First-principles data

formula & case & theory & e²Qq/h (¹⁴N) [MHz] & local spin population from Voronoi analysis [electrons] \\
\hline
AlN & boron–hafnium defect pair (BAl–HfAl), charge 0, spin 1/2, about C1 symmetry, nucleus: N with 4 Al at 1.89 to 1.92 Å, 3.54 Å from the atom with the most spin & r2SCAN on HSE06 geometries & 0.34 & 0.050 \\
h-BN & oxygen–hydrogen defect pair (O_{N}–H_{i}), at the measured lattice, charge +1, spin 1/2, about Cs symmetry, nucleus: N with 3 B at 1.44 to 1.46 Å, 2.16 Å from the atom with the most spin, mean of 2 alike & r2SCAN on HSE06 geometries & 0.74 & 0.138 \\